Computed values

- fluorinated α-Al2O3(0001), θ(F) = 15.3 nm⁻², ligand transfer F* + AlCl(CH3)2 → Cl* + AlF(CH3)2, which hands Cl to a top Al atom (originally bonded to 3 O and 3 F), 1.37 nm² slab cell: r²SCAN+rVV10 Cl-Al separation at the saddle point (bond formed in the reaction) 2.21 Å, Al-F separation at the saddle point (bond formed in the reaction) 1.99 Å, aluminum-chlorine distance in the transition-state geometry, for the bond that breaks 2.38 Å, fluorine-aluminum distance in the transition-state geometry, for the bond that breaks 1.74 Å, lower bound on ν‡, the imaginary frequency at the saddle point 61 cm⁻¹